First-principles data

We ran DFT-PBEsol on Ba2TiSnO6 (P4/mmm) (remark: doubtful) and found that its hole mass (harmonic mean over directions) is 1.100 m_e. When Al2Ga2P3As (Amm2) (1 + 1 superlattice) is calculated with DFT-PBE, the hole mass (harmonic mean over directions) is 0.237 m_e. When ordered Zr0.5Hf0.5O2 (Cmmm, orthorhombic) is calculated with mBJ, the hole mass (harmonic mean over directions) is 2.250 m_e. We ran DFT-PBE on ZnMgCd2SeTe3 (Pmm2, orthorhombic) (2:2 superlattice) and found that its hole mass (harmonic mean over directions) is 0.252 m_e.